Simulation summary

Compound	Symmetry	System	Method	Result	measured
V2O5	P4_1	-	r2SCAN+U	bulk modulus B 23 GPa	V2O5 (Pmmn): bulk modulus 50 GPa
Ho4HgS2	Cmcm	-	r²SCAN	bulk modulus B 84 GPa	-
SrHfTeO6	P312	-	PBE0	enthalpy of formation -2.43 eV/atom	-
KMg2Al2SbTe4	C2	-	r2SCAN+rVV10	enthalpy of formation -0.72 eV/atom	-
Zr2FeAl3	P63/mmc	-	r²SCAN	net magnetization 0.00 μB per atom	-
Pr9In2As8	R-3m	-	r2SCAN+rVV10	V/N 28.1 Å^3/atom	-
W2TeSe3	Cmce	-	G0W0 with spin-orbit coupling	computed energy band gap 1.27 eV	-
CaTe2O7	P3_121	-	r²SCAN	bulk modulus B 109 GPa	-
Ba6SrAgSn8O24	Amm2	-	r2SCANh	volumetric mass density 7.03 g/cm^3; formation energy ΔEcp relative to the most competing phases 49 meV per atom	-
K3CuTe2	R-3c	-	HSE06	computed smallest valence-to-conduction band separation at the same k-point 3.17 eV; computed Eg^SOC 2.78 eV	-
CdNiIn6V8O32	P2/m	-	r2SCAN+U	volumetric mass density 4.65 g/cm^3; formation energy ΔEcp relative to the most competing phases 41 meV per atom	-
NaSr3SnSe3	I-43m	neutral vacant Se site	r²SCAN	net magnetic moment of the vacancy supercell relative to the pristine supercell 0.00 μB	-